Simulation summary

compound & theory & remark & RA [fΩ m²] & average probability that an electron coming from the (10 -9 -1 7) grain is reflected [%] & average probability that an electron coming from the (5 -11 6 7) grain is reflected [%] & Landauer G/A [×10¹⁵ S/m²] \\
\hline
asymmetric 22° (10 -9 -1 7)/(5 -11 6 7) grain boundary in hcp Ru & PBEsol + Landauer transport & the same calculation in r2SCAN missed its lab check & 0.667 & 50.8 & 51.9 & 0.7691 \\